a-InGaZnO (In:Ga:Zn = 2:1:1), metal with a share of the trapped electrons at an O vacancy (charge 0) by HSE06 on r2SCAN geometries (remark: such values missed their lab check, which had only other elements; a learned potential made the glass; some sites may ionize in a larger cell; some sites include a lasting rearrangement of the glass) => mean magnitude of the ¹¹⁵In quadrupolar coupling constant C_Q over the 10 sites coordinated by 5 O 233 MHz
amorphous In-Ga-Zn oxide (In:Ga:Zn = 1:2:1), metal atom (of those within 4 Å) whose 1s level changes most at interstitial H (charge +1) by LAK on r2SCAN geometries (remark: such values missed their lab check, which had only other elements; a learned potential made the glass; some sites include a lasting rearrangement of the glass) => unsigned ¹¹⁵In QCC (C_Q), avg. of 10 In sites 237 MHz, min abs(C_Q) for ¹¹⁵In over 10 sites where that atom is In 147 MHz, highest absolute value of C_Q(¹¹⁵In) across 10 sites occupied by indium 401 MHz, ¹¹⁵In NQCC (C_Q) magnitude scatter (1σ, N = 10 In sites) 74 MHz, mean magnitude of the ¹¹⁵In quadrupolar coupling constant C_Q over the 4 sites coordinated by 5 O 249 MHz, mean magnitude of the ¹¹⁵In quadrupolar coupling constant C_Q over the 5 sites coordinated by 6 O 238 MHz
a-InGaZnO4 at a low density of 4.75 g/cm³, metal with a share of the trapped electrons at an O vacancy holding one H (charge -1; with two electrons trapped on metals) by HSE06 on r2SCAN geometries (remark: such values missed their lab check, which had only other elements; a learned potential made the glass; most sites may ionize in a larger cell; some sites aren't minima in HSE06; some sites include a lasting rearrangement of the glass; most sites are probably less stable than at charge +1) => unsigned ¹¹⁵In QCC (C_Q), avg. of 30 In sites 296 MHz, min abs(C_Q) for ¹¹⁵In over 30 sites where that atom is In 119 MHz, highest absolute value of C_Q(¹¹⁵In) across 30 sites occupied by indium 464 MHz, ¹¹⁵In NQCC (C_Q) magnitude scatter (1σ, N = 30 In sites) 96 MHz, mean magnitude of the ¹¹⁵In quadrupolar coupling constant C_Q over the 10 sites coordinated by 3 O 339 MHz